PET-OMat-S (machine-learned potential) predicts that Au3Cu3Ga2 (#47) has a volume of 15 Å³ per atom. PBEsol+DMFT gives BaLaTi2S5 (#123) a largest lasting moment of a d shell in the paramagnet of 0.270 μB, a largest instantaneous moment of a d shell of 1.570 μB and a mass enhancement of the quasiparticles of 1.362. DFT-r2SCAN gives CoPt6In (#123) (biaxial ε_∥ = +1%, (001) plane) (remark: not the ground state) a density of states within about 0.2 eV of the Fermi level of 0.787 states/eV per atom, a spin polarisation near the Fermi level of 5.34 %, a largest spin moment on one atom of 2.357 μB, an energy relative to the unstrained cell of 2.279 meV/atom and a mean in-plane stress, positive in tension of 2.325 GPa. DFT-PBEsol gives NaTaF3 (#74) (remark: doubtful: a missing or small moment may come from starting with too little spin, or none) a density of states within about 0.2 eV of the Fermi level of 0.360 states/eV per atom.